According to DFT-LDA, CsGeSbBr6 [P312] has a bulk modulus K of 9 GPa. According to DFT (PBEsol), Nb3Pd [No. 223] has a bulk modulus K of 203 GPa. According to DFT (PBEsol), MgHg4S4Se [R3m] has a bulk modulus K of 57 GPa. At the PET-OMat-S (machine-learned potential) level, PtAuSn4 [No. 123] shows a bulk modulus K of 69 GPa. According to PET-OMat-S (machine-learned potential), Ta5Ru [Cmmm] has a bulk modulus K of 209 GPa. According to DFT (PBEsol), LaTaO4 [Cmc21] has a bulk modulus K of 133 GPa. According to DFT (PBEsol), SrAg2Zn [No. 160] has a bulk modulus K of 46 GPa. According to PET-OMAD-S (machine-learned potential), Al4BP5 [No. 160] has a bulk modulus K of 90 GPa. At the DFT (PBEsol) level, MgZnSe2 [No. 160] shows a bulk modulus K of 55 GPa. According to HSE06 hybrid DFT, LaRuCuB2 [I-4m2] has a bulk modulus K of 132 GPa. According to DFT-LDA, Li2TiI6 [No. 148] has a bulk modulus K of 22 GPa. According to SevenNet-0 (machine-learned potential), BaCuZnIn [No. 160] has a bulk modulus K of 37 GPa. At the MACE-MPA-0 (machine-learned potential) level, ScRuRh2B [No. 123] shows a bulk modulus K of 198 GPa. According to PET-OMAD-S (machine-learned potential), Hf4GaC2Se [No. 187] has a bulk modulus K of 145 GPa. At the MACE-MPA-0 (machine-learned potential) level, Ta5Nb3Pt2 [Amm2] shows a bulk modulus K of 199 GPa. According to DFT (PBEsol), TaPt2 [No. 71] has a bulk modulus K of 284 GPa. According to SevenNet-l3i5 (machine-learned potential), Hf2TaV3N6 [No. 155] has a bulk modulus K of 271 GPa. According to DFT (PBEsol), CsBe4P2As [No. 123] has a bulk modulus K of 54 GPa. According to PET-OMat-S (machine-learned potential), SnGeSeTe [No. 160] has a bulk modulus K of 29 GPa. According to DFT (PBEsol), Pt2Ag3Au3 [No. 69] has a bulk modulus K of 176 GPa. According to PET-OMAD-S (machine-learned potential), cadmium sulphate [No. 63] has a bulk modulus K of 59 GPa. According to DFT (PBEsol), Ag3Cu [No. 25] has a bulk modulus K of 126 GPa. At the DFT (PBEsol) level, Sr2CaSSe2 [C2/c] shows a bulk modulus K of 50 GPa. At the PET-OMAD-S (machine-learned potential) level, Y2Zn3Al [Cm] shows a bulk modulus K of 73 GPa. At the SevenNet-l3i5 (machine-learned potential) level, VPd5 [No. 65] shows a bulk modulus K of 152 GPa. At the MACE-MPA-0 (machine-learned potential) level, Ru2Ga3 [No. 139] shows a bulk modulus K of 175 GPa. At the DFT (PBEsol) level, Ta3PtN [No. 221] shows a bulk modulus K of 280 GPa. According to MACE-MPA-0 (machine-learned potential), Ag5Cu4 [No. 139] has a bulk modulus K of 98 GPa. At the PET-MAD-S 1.6 (machine-learned potential) level, Rb2KTlI4 [P2/m] shows a bulk modulus K of 12 GPa. According to DFT (PBEsol), ZnSc2SSe3 [No. 1] has a bulk modulus K of 27 GPa. According to PET-OMAD-S (machine-learned potential), Ca2MgH6 [P-3m1] has a bulk modulus K of 51 GPa. At the HSE06 hybrid DFT level, Pd4Sn [No. 65] shows a bulk modulus K of 140 GPa.